Computed values

[DFT (r2SCAN)] Cu (space group Fm-3m), cleavage through a sheet of Mo on Cu sites in the (100) plane, 3.92 Mo per nm² or 1 per 4 primitive cells of the plane, neutral cell, cut between atomic planes 1.79 Å apart (remark: not checked against measurements): change in the rigid work of separation per Mo atom (from the pure crystal's) = 0.44 eV, peak traction (in rigid separation) = 25.0 GPa, relative change in the peak traction (from the pure crystal's) = 6.3 %